crystal & space group & method & result \\
\hline
Y$_6$Ag$_2$In & Immm & r2SCAN & ω$_p$ 1.46 eV; RMS Fermi velocity 1.60 ×10⁵ m/s; resistivity–mean free path product (ρλ) 40.9 ×10⁻¹⁶ Ω m²; smallest principal plasma frequency 1.31 eV; highest plasma frequency ω$_p$ in any direction 1.67 eV; product of resistivity and electron mean free path along the most favourable axis 31.5 ×10⁻¹⁶ Ω m² \\
ScTi$_2$W & P4/mmm & r2SCAN & average Sc Bader charge 1.05 e; average Ti Bader charge 0.46 e; average W Bader charge -1.97 e \\
CaLaPt$_2$Zn$_2$ & P$\bar{3}$m1 & r2SCAN & 5d orbital population per La atom (occupied states) 2.3; lanthanum 5d band centre (filled states only, Fermi level at zero) -2.77 eV; 4f orbital population per La atom (occupied states) 0.2; lanthanum 4f band centre (filled states only, Fermi level at zero) -2.24 eV; 5d orbital population per Pt atom (occupied states) 9.3; platinum 5d band centre (filled states only, Fermi level at zero) -3.22 eV \\
MoCrP & Pnma & r2SCAN & enthalpy of formation -0.42 eV atom⁻¹ \\
TiMn$_2$As$_4$ & C2/m & r2SCAN & 3d orbital population per Ti atom (occupied states) 2.9; titanium 3d band centre (filled states only, Fermi level at zero) -2.27 eV; 3d orbital population per Mn atom (occupied states) 5.6; manganese 3d band centre (filled states only, Fermi level at zero) -3.05 eV; 4s orbital population per As atom (occupied states) 1.7; arsenic 4s band centre (filled states only, Fermi level at zero) -11.06 eV \\
Ba$_3$BiI$_3$ & Pm$\bar{3}$m & r2SCAN+rVV10 & ΔE(VB1–VB2) 0.00 eV \\
Ti$_6$NbSn & Amm2 & r2SCAN & 44 component of the elastic stiffness tensor in Voigt notation 71.8 GPa; 55 component of the elastic stiffness tensor in Voigt notation 30.1 GPa; 66 component of the elastic stiffness tensor in Voigt notation 61.5 GPa \\
YSc$_2$CBi & P4/mmm & r2SCAN & unscreened Drude plasma energy 4.22 eV; unscreened plasma energy (minimum over polarisation directions) 4.16 eV; lowest-energy plasmon 15.03 eV; solar absorptivity of the opaque material 53 %; T$_{vis}$ of a 10 nm film 48 %; width of the photon-energy range with hyperbolic dispersion 0.00 eV \\
TiNbSn$_2$Sb$_2$ & P4mm & r2SCAN & ω$_p$ 2.61 eV; RMS Fermi velocity 4.12 ×10⁵ m/s; resistivity–mean free path product (ρλ) 30.7 ×10⁻¹⁶ Ω m²; smallest principal plasma frequency 1.36 eV; highest plasma frequency ω$_p$ in any direction 3.05 eV; product of resistivity and electron mean free path along the most favourable axis 22.8 ×10⁻¹⁶ Ω m² \\
TiCoGa & R3m & r2SCAN & mean atomic volume 14.1 Å³/atom \\
D-type erbium sesquisulfide & - & r2SCAN & average Er Bader charge 1.99 e; average S Bader charge -1.32 e \\
Mg$_3$Ag$_2$Zn$_5$ & P$\bar{1}$ & r2SCAN & mean atomic volume 16.6 Å³/atom \\